HSE06 on r2SCAN geometries gives an O atom (bonded to 1 Ga and 2 Zn; 3.46 Å from the defect) at an O vacancy (charge 0; the missing O was bonded to 1 In, 1 Ga and 2 Zn; nearest metals Ga at 1.6 Å, Zn at 1.8 Å, In at 2.2 Å, Zn at 2.6 Å and Ga at 3.5 Å) in amorphous InGaZnO4 of low density (5.53 g/cm³) (remark: such values missed their lab check; a learned potential made the glass) a quadrupole coupling C_Q of ¹⁷O of 4.72 MHz.